First-principles data

formula, system, theory, remark, work function [eV], shortest distance from the first layer to substrate Pd [Å], Bader charge per atom of the first layer [e], magnitude of the top layer's Hirshfeld spin moment per atom [μB], top layer's d-band centre relative to the Fermi level [eV]
pseudomorphic Re on Pd(100), 3 monolayers, r2SCAN+rVV10, the slab's magnetism may be an artefact, 4.79, 2.71, 0.23, 0.00, -0.79